Simulation summary

formula; case; method; remark; infrared intensity (per cell, field normal to the surface) [km/mol]
SiO2(101) (α-cristobalite, 4.9 single silanols/nm²); band of the O-H stretch of weakly hydrogen-bonded OH bonded to Si (one mode per cell) at the reacting site after the step O-Hf(OMe)3* + H2S → O-Hf(OMe)2(SH)* + MeOH (earlier: Hf(OMe)4 monomer binds at O-H and loses OMe as MeOH), simulation cell of 1.6 nm²; rev-vdW-DF2; "not checked against measurements; the product may have lower forms"; 170